Calculated properties

the cesium molybdenum sodium fluoride Cs2MoNaF6 (space group Fm-3m, #225) was studied in GGA-PBE (remark: doubtful), where its electron effective mass m* equals 7.51 mₑ.
the hafnium titanium oxide HfTi3O8 (space group P2/m, #10) ((100) biaxial strain, ε = -0.5%) was studied in SevenNet-0+D3(BJ) (machine-learned potential), where its elastic strain energy equals 0.450 meV/atom and its average of the two in-plane principal stresses (tension taken as positive) equals -1.312 GPa.